Computed values

According to r2SCAN+rVV10, F adatom on OH/H-terminated Si(100)-(2×1) (one of each per dimer, all OH on the same side of the row) (surface coverage 0.85 /nm²) (remark: a bond of the surface opens) has an adsorption-induced vacuum level shift of -0.03 eV and an adsorbate spin magnetic moment from Hirshfeld partitioning (absolute value) of 0.00 μB.